| Crystal | System | Theory | Remark | Spin-up minus spin-down s-electron count in the atomic PAW sphere [electrons] | on-site p spin magnetisation within the PAW radius [electrons] | d component of the site-projected spin magnetisation (PAW sphere) [electrons] |
|---|---|---|---|---|---|---|
| a-InGaZnO4 (cooling rate 270 K/ps) | In atom (neighbours O at 2.03, 2.13, 2.14, 2.14 and 2.59 Å; nearest metal In at 3.15 Å; 5.29 Å from the defect) at an O vacancy holding one H (charge 0; as H on metal; the missing O was bonded to 2 In, 1 Ga and 1 Zn; nearest metals Ga at 1.8 Å, Zn at 1.8 Å, In at 2.3 Å, In at 3.5 Å and In at 3.6 Å) | LAK on r2SCAN geometries | a learned potential made the glass; this form is never the stable one in HSE06 | 0.008 | 0.012 | 0.008 |